Calculated properties

According to GFN1-xTB (tight binding), zirconium diselenide (ZrSe2) [P2_1/c, monoclinic] has an E − E(P42/nmc) of -78.17 meV atom⁻¹.